{"formula": "gaseous Al(NCO)3", "case": "name: tris(isocyanato)aluminium", "xc": "r2SCAN-D4//ωB97X-D3(BJ)", "remark": "not checked against measurements; this method's vertical and adiabatic electronic energies are in an impossible order, so at least one is poor", "vertical ionization energy [eV]": 10.11, "adiabatic ionization energy [eV]": 10.30}